[GGA-PBEsol] CrCuPd6 in P4/mmm, no. 123 (remark: not the ground state): transverse speed of sound in a polycrystal = 2.439 km/s, elastic Debye temperature = 338.8 K
[HSE12s] ScLiAlSn in Pmmm, no. 47: transverse speed of sound in a polycrystal = 3.578 km/s, elastic Debye temperature = 439.1 K
[MACE-MPA-0 (machine-learned potential)] MgLu2B6 in P63/mmc, no. 194: transverse speed of sound in a polycrystal = 4.463 km/s, elastic Debye temperature = 665.8 K
[r2SCAN meta-GGA] cadmium orthogermanate (Cd2GeO4) in Pbam, no. 55: transverse speed of sound in a polycrystal = 2.830 km/s, elastic Debye temperature = 418.3 K
[SevenNet-0 (machine-learned potential)] Sc6AlGaO in P4/nmm, no. 129: transverse speed of sound in a polycrystal = 2.897 km/s, elastic Debye temperature = 367.3 K
[r2SCAN meta-GGA] VMn in Imma: transverse speed of sound in a polycrystal = 4.088 km/s, elastic Debye temperature = 598.5 K
[r2SCAN meta-GGA] YAgAl in Pnma: transverse speed of sound in a polycrystal = 2.830 km/s, elastic Debye temperature = 337.2 K
[r2SCAN meta-GGA] GdSc2ZnN in P4/mmm, no. 123: transverse speed of sound in a polycrystal = 3.344 km/s, elastic Debye temperature = 415.4 K
[GGA-PBEsol] Al3PAs2 in I-4m2: transverse speed of sound in a polycrystal = 3.554 km/s, elastic Debye temperature = 419.9 K
[r2SCAN meta-GGA] AlNiO3 in R3c, no. 161, in the TiNiO3 lattice: transverse speed of sound in a polycrystal = 3.554 km/s, elastic Debye temperature = 548.1 K
[SevenNet-l3i5+D3(BJ) (machine-learned potential)] CuAlSSe in Pc, P1 order with 50% unlike pairs: transverse speed of sound in a polycrystal = 2.526 km/s, elastic Debye temperature = 313.5 K
[GAM] Zr2ZnAl in Pmmm, no. 47: transverse speed of sound in a polycrystal = 3.017 km/s, elastic Debye temperature = 375.3 K